DFT results

According to SevenNet-0 (machine-learned potential), TlCrF6 (space group R-3) has a G_H of 18.56 GPa, a Hill Young's modulus E_H of 39.37 GPa, a stiffness matrix element C11 of 35.38 GPa, a stiffness matrix element C12 of -9.79 GPa, a stiffness matrix element C13 of 13.77 GPa and a stiffness matrix element C33 of 47.65 GPa.